* pyrite-type MgSe<sub>2</sub>: r2SCAN+rVV10 modulus of elasticity in shear 35 GPa, Young's modulus E 87 GPa
* BiPdTe in P2<sub>1</sub>3, #198: r2SCAN+rVV10 specific surface energy of the easiest face in its most favourable termination 0.56 J m-2, electron work function for the energetically most favorable surface orientation and termination 4.52 eV
* Nd<sub>2</sub>ThSi<sub>4</sub> in Immm, #71: r²SCAN (remark: 4f moments left out) magnetic moment 0.00 μ_B/atom
* (01-12) MgHgSeS surface in P3m1, #156: r2SCAN+rVV10 γ<sub>surf</sub> 0.56 J m-2